Task: estimate the RPBE on rescaled r2SCAN geometries result for the C-O pair (C off-centre on a vacant Ni site and O off-centre on a vacant Ni site) in NiSi (space group Pnma) (MnP type structure, 96-site supercell) (remark: not checked against measurements; may include binding to the vacancies beside the guests; the two sharing one site, which wasn't tried, may be lower; the interaction reaches far, so further shells and periodic images may matter; only an order of magnitude, with no vibrational entropy).
Answer: log₁₀ K_pair at 100 °C (dilute-limit equilibrium ratio of pair concentration to the product of isolated-solute concentrations, all per host atom) 18.5 and log₁₀ K_pair at 400 °C (dilute-limit equilibrium ratio of pair concentration to the product of isolated-solute concentrations, all per host atom) 10.4

Task: estimate the RPBE on rescaled r2SCAN geometries result for the Cl_Mo-O_i pair in Mo (space group Im-3m, No. 229) (108-atom host supercell) (remark: not checked against measurements; the interaction reaches far, so further shells and periodic images may matter; only an order of magnitude, with no vibrational entropy).
Answer: log₁₀ K_pair at 100 °C (dilute-limit equilibrium ratio of pair concentration to the product of isolated-solute concentrations, all per host atom) 24.1 and log₁₀ K_pair at 400 °C (dilute-limit equilibrium ratio of pair concentration to the product of isolated-solute concentrations, all per host atom) 13.1

Q: What does RPBE on rescaled r2SCAN geometries give for the substitutional Mn-Ti pair (both on Cu sites) in Cu (space group Fm-3m, No. 225) (108-atom host supercell) (remark: not checked against measurements; only an order of magnitude, with no vibrational entropy)?
A: The log₁₀ K_pair at 100 °C (dilute-limit equilibrium ratio of pair concentration to the product of isolated-solute concentrations, all per host atom) is 2.0 and the log₁₀ K_pair at 400 °C (dilute-limit equilibrium ratio of pair concentration to the product of isolated-solute concentrations, all per host atom) is 1.8.

Task: estimate the DFT-r2SCAN result for the Ti-C pair (Ti on Rh's site and interstitial C) in Rh (space group Fm-3m) (108-site supercell) (remark: not checked against measurements; only an order of magnitude, with no vibrational entropy).
Answer: log₁₀ K_pair at 100 °C (dilute-limit equilibrium ratio of pair concentration to the product of isolated-solute concentrations, all per host atom) 2.4 and log₁₀ K_pair at 400 °C (dilute-limit equilibrium ratio of pair concentration to the product of isolated-solute concentrations, all per host atom) 2.0